First-principles data

AlGa₂PAs₂ in Imm2, no. 44
functional: SCAN
theoretical smallest direct gap: 1.726 eV

Cu₂InAlO₄ in P2/m, no. 10
functional: mBJ
remark: doubtful
hole mass (harmonic mean over directions): 1.367 m_e

In2GaP3 in P3m1, +1.5% biaxial strain in the (0001) plane
functional: WC
mean electron mass: 0.06 m_e

ScB₃N₄ in P6̄m2, no. 187
functional: rVV10
volume: 11.4 Å³/atom